DFT (r2SCAN) gives Nb6AuIn intermetallic (space group P4/mmm) a shear modulus of 54 GPa and a Young's modulus of 145 GPa.

DFT (r2SCAN) predicts that BeZn2P2 (space group P1) has a shear modulus of 44 GPa and a Young's modulus of 111 GPa.

DFT (r2SCAN) gives O6SiZn3 (space group C2221) a shear modulus of 32 GPa and a Young's modulus of 89 GPa.

DFT (r2SCAN) gives DyNi2Si2 (space group I4/mmm) a shear modulus of 78 GPa and a Young's modulus of 200 GPa.

DFT (r2SCAN) predicts that Ta2Ni3Be intermetallic (space group P63/mmc) has a shear modulus of 117 GPa and a Young's modulus of 298 GPa.

DFT-PBEsol gives Al30HfNb3Ta2Zr4 (space group I4mm) a shear modulus of 98 GPa and a Young's modulus of 232 GPa.

DFT (r2SCAN) gives the titanium nickel silicide Ti2Ni3Si (space group P63/mmc) a shear modulus of 108 GPa and a Young's modulus of 275 GPa.

DFT (r2SCAN) gives Al31O48Si (space group R3) a shear modulus of 153 GPa and a Young's modulus of 382 GPa.

DFT (r2SCAN) gives the titanium aluminum silicide Ti2AlSi2 (space group Pmmn) a shear modulus of 90 GPa and a Young's modulus of 221 GPa.

DFT (r2SCAN) predicts that the tantalum vanadium germanide Ta2V3Ge (space group P63/mmc) has a shear modulus of 70 GPa and a Young's modulus of 189 GPa.

DFT (r2SCAN) gives Ca2CdMgO12Ti2Zr2 (space group P42) a shear modulus of 96 GPa and a Young's modulus of 246 GPa.

DFT (r2SCAN) gives the titanium tantalum carbide TiTaC2 (space group R-3m) a shear modulus of 223 GPa and a Young's modulus of 536 GPa.

DFT (r2SCAN) gives ordered Ta0.5Nb0.5N (space group P-6m2) a shear modulus of 244 GPa and a Young's modulus of 592 GPa.

DFT (r2SCAN) predicts that the aluminum tungsten oxide AlWO4 (space group C2/m) has a shear modulus of 154 GPa and a Young's modulus of 387 GPa.

DFT (r2SCAN) predicts that As8BBeGa5Si (space group P-42m) has a shear modulus of 57 GPa and a Young's modulus of 138 GPa.

DFT (r2SCAN) predicts that the hafnium molybdenum gallium carbide Hf4Mo2GaC5 (space group P63/mmc) has a shear modulus of 167 GPa and a Young's modulus of 405 GPa.

DFT (r2SCAN) predicts that C2GeTaTiW (space group P63mc) has a shear modulus of 114 GPa and a Young's modulus of 294 GPa.

DFT (r2SCAN) gives 4H-SZn a shear modulus of 36 GPa and a Young's modulus of 93 GPa. Experiment gives SZn (phase not stated) a Young's modulus of 75 GPa (CVD material). Experiment gives SZn (β, F-43m) a shear modulus of 31.2 GPa.

DFT (r2SCAN) gives Ge2Ni9Si (space group P4/mmm) a shear modulus of 104 GPa and a Young's modulus of 271 GPa.

DFT (r2SCAN) gives the tungsten oxide WO3 (space group P21/c) a shear modulus of 49 GPa and a Young's modulus of 108 GPa.

DFT (r2SCAN) gives Mn2VAl (space group Fm-3m) a shear modulus of 82 GPa and a Young's modulus of 195 GPa.

r2SCAN+rVV10 gives WTe3O12 (space group R-3) a shear modulus of 116 GPa and a Young's modulus of 254 GPa.

DFT (r2SCAN) gives MgHf2Os intermetallic (space group Fm-3m) a shear modulus of 68 GPa and a Young's modulus of 177 GPa.

DFT (r2SCAN) gives the molybdenum boride Mo5B6 (space group Cmmm) a shear modulus of 200 GPa and a Young's modulus of 498 GPa.